Calculated properties

We ran PET-OMat-S+D3(BJ) (machine-learned potential) on Zn5Se4Te [I-4m2] and found that its mean atomic volume is 23.7 Å³/atom.
When In2Ga6Te3Se5 [P3m1] (at 0.5 GPa) is calculated with LDA, the theoretical minimum direct band gap is 0.260 eV.
We ran r2SCAN+rVV10 on Ta$_4$WC$_5$ [R$\bar{3}$m] (remark: doubtful: it includes the strain energy of another functional's geometry) and found that its formation enthalpy is -0.53 eV per atom.
We ran PBE on Ta5Al2C3 [R-3m] (+2% biaxial strain in the (0001) plane) and found that its strain component in the direction normal to (0001) is -1.574 %.